rev-vdW-DF2//r2SCAN+rVV10 run on clean Ru(0001) surface, reaction [C2H3O2]* + Ru(acac)2(CO)2 → [C2H3O2]Ru(acac)2(CO)* + CO (Ru(acac)2(CO)2 = bis(acetylacetonato)dicarbonylruthenium) at a full inhibitor layer of acetic acid (bound by AcOH → C2H3O2* + ½ H2; 7.6 per nm²), in-plane cell area 1.57 nm² (remark: not checked against measurements) finished: E(adsorbed products) − E(separated reactants) = 1.28 eV, ΔE, separated reactants → separated products = 1.50 eV
r2SCAN+rVV10 run on pristine amorphous HfO2, reaction Hf(MeCp)2Me(OMe) → Hf(MeCp)2(OMe)* + Me* (Hf(MeCp)2Me(OMe) = methoxo(methyl)bis(methylcyclopentadienyl)hafnium), in-plane cell area 1.19 nm² (remark: not checked against measurements; one patch of a glass that a learned potential made) finished: E(adsorbed products) − E(separated reactants) = -2.94 eV